Computed values

hexagonal La2O3 (P-3m1), Si on La's site next to a vacancy of O, charge +2, spin 1/2, on the O site with 6 La at a mean 2.73 Å, about Cs symmetry, nucleus: La with 7 O at 2.38 to 2.75 Å, 6.13 Å from the atom with the most spin / HSE06 (remark: the isotropic part lacks core polarization) / isotropic HFCC for lanthanum-139: 12.7 MHz / axial component T of the ¹³⁹La A-tensor (A∥ = a_iso + 2T): 0.24 MHz